Relaxed structures from a DFT study of Ta at the coincidence interface of Mo(110) with Si-terminated 3C-SiC(111)

They can include metastable forms and reference structures, such as a clean host or a free molecule. Learned potentials proposed many of the starting structures, and made any amorphous part.

A slab (C40Mo70Si40Ta, net moment 4.9 μB), relaxed in r2SCAN with the first 32 atoms held:
151
Lattice="-2.7286 7.7175 0 -10.9142 0 0 0 0 34.14" pbc="T T F"
Si -5.492 0.038 13.994
Si -0.035 0.038 13.994
Si -10.912 3.148 14.042
Si -5.455 3.148 14.042
Si -8.202 4.701 14.045
Si -2.745 4.701 14.045
Si -10.917 6.227 13.978
Si -5.46 6.227 13.978
Si -8.182 1.572 14.055
Si -2.725 1.572 14.055
C -7.278 0.025 14.513
C -1.821 0.025 14.513
C -10.006 4.699 14.537
C -4.549 4.699 14.537
C -12.711 6.24 14.628
C -7.254 6.24 14.628
C -7.26 3.145 14.731
C -1.803 3.145 14.731
C -10.028 1.592 14.758
C -4.571 1.592 14.758
Mo -12.339 5.031 16.548
Mo -6.882 5.031 16.548
Mo -11.343 2.441 16.65
Mo -8.581 2.448 16.601
Mo -5.886 2.441 16.65
Mo -3.124 2.448 16.601
Mo -13.046 7.61 16.584
Mo -10.358 7.602 16.65
Mo -7.589 7.61 16.584
Mo -4.901 7.602 16.65
Mo -9.587 5.02 16.657
Mo -4.13 5.02 16.657
Ta -4.578 4.675 4.776
Si -5.508 0.048 6.512
Si -0.069 0.025 6.495
Si -8.244 1.587 6.505
Si -2.797 1.616 6.503
Si -10.969 3.13 6.504
Si -5.519 3.13 6.476
Si -8.218 4.676 6.497
Si -2.768 4.678 6.476
Si -10.964 6.221 6.503
Si -5.516 6.229 6.471
C -7.319 0.046 7.096
C -1.877 0.062 7.089
C -10.059 1.579 7.085
C -4.602 1.592 7.107
C -7.326 3.123 7.101
C -1.857 3.139 7.105
C -10.039 4.675 7.085
C -12.768 6.219 7.101
C -7.32 6.226 7.099
C -4.591 4.68 7.154
Si -7.311 0.047 9.001
Si -1.859 0.049 8.993
Si -10.048 1.589 8.997
Si -4.588 1.595 9.005
Si -7.316 3.132 9
Si -1.859 3.135 9.002
Si -10.039 4.677 8.995
Si -4.583 4.678 8.994
Si -12.766 6.22 8.998
Si -7.307 6.221 8.998
C -9.122 0.053 9.605
C -3.666 0.053 9.608
C -6.402 1.59 9.622
C -0.945 1.59 9.618
C -9.13 3.133 9.616
C -3.67 3.137 9.626
C -11.85 4.672 9.607
C -6.396 4.671 9.611
C -9.118 6.22 9.61
C -3.661 6.224 9.612
Si -3.654 0.049 11.498
Si -9.112 0.051 11.498
Si -6.394 1.593 11.517
Si -0.937 1.592 11.515
Si -9.122 3.139 11.518
Si -3.663 3.139 11.52
Si -11.844 4.675 11.501
Si -6.388 4.674 11.5
Si -9.115 6.216 11.506
Si -3.658 6.219 11.505
C -10.913 0.053 12.113
C -5.456 0.052 12.112
C -8.213 1.605 12.144
C -2.756 1.604 12.145
C -10.937 3.123 12.139
C -5.48 3.123 12.141
C -8.186 4.674 12.132
C -2.728 4.675 12.132
C -10.934 6.22 12.083
C -5.477 6.219 12.084
Mo -9.497 1.16 18.833
Mo -6.762 1.178 18.796
Mo -4.042 1.159 18.834
Mo -1.303 1.176 18.792
Mo -10.442 3.724 18.786
Mo -7.707 3.745 18.821
Mo -4.987 3.726 18.783
Mo -2.249 3.745 18.822
Mo -11.347 6.299 18.824
Mo -8.593 6.312 18.837
Mo -5.894 6.299 18.827
Mo -3.132 6.312 18.839
Mo -8.606 2.45 21.036
Mo -3.149 2.45 21.014
Mo -11.335 2.45 21.038
Mo -5.874 2.45 21.038
Mo -12.231 5.015 21.046
Mo -6.784 5.021 21.03
Mo -13.151 7.593 21.026
Mo -7.704 7.6 21.042
Mo -9.514 5.035 21.053
Mo -4.055 5.027 21.052
Mo -10.425 7.584 21.06
Mo -4.969 7.592 21.059
Mo -6.788 1.148 23.275
Mo -9.516 1.164 23.275
Mo -4.067 1.155 23.276
Mo -1.33 1.166 23.25
Mo -7.696 3.735 23.274
Mo -4.965 3.732 23.255
Mo -2.231 3.745 23.274
Mo -10.422 3.75 23.279
Mo -11.334 6.318 23.285
Mo -8.606 6.298 23.287
Mo -5.885 6.311 23.254
Mo -3.141 6.305 23.256
Mo -8.605 2.449 25.471
Mo -5.894 2.444 25.495
Mo -3.148 2.449 25.511
Mo -11.318 2.456 25.495
Mo -12.248 5.033 25.541
Mo -9.526 5.027 25.523
Mo -6.799 5.027 25.505
Mo -4.067 5.026 25.479
Mo -13.142 7.588 25.504
Mo -10.415 7.589 25.524
Mo -7.694 7.582 25.541
Mo -4.96 7.59 25.48
Mo -1.295 1.119 27.631
Mo -9.604 1.225 27.611
Mo -4.004 1.183 27.568
Mo -6.821 1.294 27.571
Mo -10.395 3.602 27.568
Mo -7.606 3.671 27.613
Mo -2.295 3.715 27.568
Mo -5.004 3.777 27.63
Mo -5.767 6.287 27.634
Mo -3.26 6.329 27.634
